DFT results

| Compound | System | Method | Remark | Reverse activation barrier from the separately adsorbed products [eV] |
|---|---|---|---|---|
| the reaction N2H4* → NH2NH* + H* on Ru(10-15) precovered with 5.9 C2H5 per nm² | 1.35 nm² cell | r2SCAN+rVV10//rev-vdW-DF2 | the same calculation in rev-vdW-DF2 missed its lab check on clean surfaces' barriers; the layer rearranges into a lower form than its reference; the layer rearranges into a higher form than its reference, and a lower one may exist; the layer has a lower arrangement that the search missed; the barrier may be too high, as the path starts above the reactants' lowest state; the search may have missed a lower arrangement of the layer | 1.54 |